DFT results

At the PBEsol on rescaled r2SCAN geometries level, a pair of substitutional tungsten (replacing molybdenum) and interstitial nitrogen atoms in molybdenum [Im-3m] (supercell of 108 sites, pair distance 3.55 Å, 2 shared host neighbours, N with 6 neighbouring Mo) (remark: not checked against measurements) shows an E_b (positive if bound) of -0.010 eV.
According to RPBE on rescaled r2SCAN geometries, the Al_Ru–P_Ru defect pair in elemental ruthenium [P6₃/mmc] (cell with 96 lattice sites, actual separation 4.25 Å, nominal site separation 4.27 Å, 3 mutual host neighbours) (remark: the same calculation in r2SCAN missed its lab check on indium's pairs in Cu and Ag; the interaction reaches far, so further shells and periodic images may matter) has an E_b (positive if bound) of -0.273 eV.